Computed values

crystal & space group & system & functional & remark & result \\
\hline
In3PAs2 & Imm2 & (010) surface, 19.2 Å film & PW91 & doubtful: it includes the strain energy of another functional's geometry & E_surf 0.49 J/m^2 \\
KNaMg2As2 & Pmm2, #25 & silicon incorporated on the arsenic sublattice (Si_As) (site 2 of 2), doped at 1 in 8, biaxially strained by -1.5% in the (100) plane & GGA-PBEsol & - & lattice parameter along the a axis 4.387 Å; b 4.495 Å; unit-cell parameter c 7.353 Å; doped-site bond distance d_avg, averaged over the 4 nearest neighbours 2.708 Å; relative change in volume per atom 0.196 % \\
BiSbTe3 & R3m & sheet, 2 layers & LDA & - & cleavage energy 0.32 J/m^2 \\
In2CS(11-20) surface & P3m1, #156 & 3.8 Å slab & GGA-PBEsol & - & ionization energy 5.17 eV \\
CoPdNi & P-3m1, #164 & - & PET-OMat-S (machine-learned potential) & - & bulk modulus B_0 181 GPa \\
GaAl2N3 & Cm & neutral N vacancy (site 2 of 6), 36-atom cell, from the pure elements & GGA-PBE & doubtful: it includes the strain energy of another functional's geometry & formation energy 5.67 eV \\
Mg2SSe & C2/m, #12 & neutral vacancy on the sulfur sublattice (V_S), biaxially strained by -2.4% in the (11-20) plane ({110} in cubic notation), cell of 72 atoms, elemental reference states & RPBE & doubtful: it includes the strain energy of another functional's geometry & formation energy 3.68 eV \\
SnHfO4(1 0 0) surface & Cmmm, #65 & 10.2 Å slab & r²SCAN & - & average nearest-neighbor distance 2.016 Å; extent of the slab's atomic coordinates along the surface normal 9.315 Å; shortest interatomic distance d_min 1.957 Å \\
SiGe & P-3m1 & As substituting for Ge (site 2 of 3), 1 in 24 & HSEsol & doubtful & total magnetic moment per cell 0.000 Bohr magnetons; max. atomic spin moment m_s 0.000 Bohr magnetons \\
Ga5AlSb5P & Cm, #8 & - & PBE+D3(BJ) & - & calculated band gap E_g 0.00 eV \\
ScGaO3 & R32, #155 & - & SevenNet-l3i5 (machine-learned potential) & - & modulus of rigidity (Hill average) 74.52 GPa; Hill Young's modulus E_H 196.6 GPa; elastic modulus C11 310.7 GPa; elastic modulus C12 148.5 GPa; elastic modulus C13 116.4 GPa; elastic modulus C33 261.3 GPa \\
ThCN & C2/m, #12 & zirconium incorporated on the thorium sublattice (Zr_Th), site fraction 1/8 & r²SCAN & - & lattice parameter along the a axis 6.927 Å; b 3.921 Å; unit-cell parameter c 7.239 Å; doped-site bond distance d_avg, averaged over the 4 nearest neighbours 2.216 Å; relative change in volume per atom -3.231 % \\
PdNi2(1 0 1) surface & I4/mmm, #139 & 5.2 Å slab & MEAM (force field) & - & E_surf 1.83 J/m^2 \\
SnBiSbTe4 & R3m & - & optB88-vdW & doubtful: the gap is so narrow that the bands may be inverted & m_h* (harmonic average over directions) 0.066 m_e \\
Ge2SeTe & Cm & (010) surface, 6.1 Å film & GGA-PBEsol & - & ionization energy 4.79 eV \\
W2MoSi6 & - & (100)-oriented film, thickness ≈ 12 Å, indexed as {112} in the underlying tetragonal cell & GGA-PBE & - & DOS within ~0.2 eV of E_F 0.336 states/eV per atom \\